HSE06 on r2SCAN geometries gives rhombohedral InGaZnO4 (R3m) with Re substituting for 11.1% of the Ga (1.4×10²¹ dopants per cm³) (crystal with Ga and Zn in separate layers, periodic array of neutral dopants, at the undoped r2SCAN lattice, site symmetry m, no spin-orbit coupling) (remark: not checked against measurements; another form is close in energy, and other methods may prefer it) a share of the conduction band edge on Re of 6.7 % and a spin splitting of the conduction band edge (minority minus majority) of -0.152 eV.